Crystal  Symmetry  Functional  Result
Ti2ZnMgO6  R3, No. 146  r2SCAN  average Bader volume of Mg 4.7 Å^3; average Bader volume of Zn 8.9 Å^3; average Bader volume of Ti 6.9 Å^3; average Bader volume of O 12.5 Å^3
ScAu2Al  Fm-3m  r2SCAN  average Bader volume of Sc 10.2 Å^3; average Bader volume of Au 25.0 Å^3; average Bader volume of Al 9.9 Å^3
C14H6N2O4  P-1, No. 2  r2SCAN+rVV10  average Bader volume of C 8.4 Å^3; average Bader volume of H 4.8 Å^3; average Bader volume of O 18.0 Å^3; average Bader volume of N 14.0 Å^3
KAc2IO8  P2/m, No. 10  r2SCAN  average Bader volume of K 19.4 Å^3; average Bader volume of Ac 20.7 Å^3; average Bader volume of I 8.4 Å^3; average Bader volume of O 13.8 Å^3